| Formula | Space group | System | Theory | Remark | Result |
|---|---|---|---|---|---|
| ZrRh2Li | P4/mmm | +2.4% shear strain between [110] and [001] | DFT (r2SCAN) | - | mean nearest-neighbour distance 2.681 Å; shortest Zr–neighbor distance in the first coordination shell 2.681 Å; longest Zr–X distance (X = first-shell neighbor) 2.945 Å |
| ZnHfN2 | R-3m | - | DFT (PBEsol) | doubtful | average electron effective mass 0.48 m_0 |
| Sr4 Te3 | R3̄m, No. 166 | -2% uniaxial strain along [11-20] | DFT (r2SCAN) | - | strain energy per atom 2.010 meV per atom; uniaxial normal stress (compression negative) -0.791 GPa |
| Li1 Na1 Pb1 Se4 Zn1 | Pc, No. 7 | - | PET-OMat-S (machine-learned potential) | - | bulk modulus B 27 GPa |
| Mg1 Te1 | R3̄m, No. 166 | +2% uniaxial strain along [11-20], other dimensions held | vdW-DF | without LO-TO splitting | top zone-centre optical mode 232 cm^-1 |
| PdPbF6 | R-3 | -1% biaxial strain in the (0001) plane | HSE12s+SOC | doubtful: it relaxed to a cell whose proportions differ from the given one's by over 8% | lowest zone-center optical phonon frequency (negative if imaginary) 42.22 cm^-1 |
| Al2 Fe1 Ir2 Pt1 Ti2 | P4̄m2, No. 115 | - | MACE-MPA-0 (machine-learned potential) | - | mean atomic volume 14.2 A^3/atom |
| AgHgSbO4 | I-4 | - | DFT (r2SCAN) | - | lowest zone-center optical phonon frequency (negative if imaginary) -50.55 cm^-1 |